Simulation summary

HSE06 predicts that a Cu$_{\mathrm{Zn}}$-Li$_{\mathrm{Zn}}$ pair in wurtzite zinc(II) oxide (minimum-energy configuration at every charge state) (remark: not checked against measurements) has a lowest principal elastic dipole moment at charge 0 (positive sign: defect expands the lattice) of -3.9 eV, an intermediate eigenvalue of the elastic dipole tensor in charge state 0 (positive for lattice expansion) of -3.8 eV and a highest principal component of the elastic dipole tensor, P$_{max}$ (charge state 0, positive for expansion of the host) of -1.4 eV.

DD-r²SCAN gives a P$_{\mathrm{Si}}$-O$_{\mathrm{i}}$ pair in 4H-silicon carbide (minimum-energy configuration at every charge state) (remark: not checked against measurements) an algebraically smallest eigenvalue of P$_{ij}$, the elastic dipole tensor, in the -1 charge state with E$_F$ at the valence-band edge (positive if the crystal expands) of 7.4 eV, an intermediate principal value of the force dipole tensor (elastic dipole, positive for dilation of the crystal) in the -1 charge state, E$_F$ at the valence band top of 9.9 eV and a most positive principal value of the elastic dipole tensor for charge state -1, Fermi level pinned at the VBM (positive for an expansive defect) of 14.2 eV.